Simulation summary

(101) face of α-cristobalite (SiO2) bearing 4.9 single silanols (≡Si–OH) per square nanometre, reaction O-SnMe3* + NH3 → O-SnMe2(NH2)* + CH4 (co-reactant's ligand exchange; following O-H* + SnMe4 → O-SnMe3* + CH4; the grafted Sn is bonded to one O of the surface), 1.63 nm² cell
functional: transition-state theory on r²SCAN+rVV10
remark: this method missed its lab check on barriers; a higher saddle may lie on the way
log10 of the rate constant of crossing the barrier in s⁻¹ (from the adsorbed state, 300 °C): -1.1
log10 of the rate constant of crossing the barrier in s⁻¹ (from the adsorbed state, 400 °C): 0.8